DFT results

We ran DFT (r2SCAN) on VCrCoIr in #47 and found that its EFG asymmetry parameter η at the Co site is 0.01. When La₅Pd₂In in #140 is calculated with DFT (r2SCAN), the EFG asymmetry parameter η at the Pd site is 0.01.